hexagonal GaInO3 was studied in mBJ, where its hole mass (harmonic mean over directions) equals 1.924 m_e.

Within DFT (PBEsol), ZnMgO2 (P3m1, #156) is found to have a hole mass (harmonic mean over directions) of 1.016 m_e.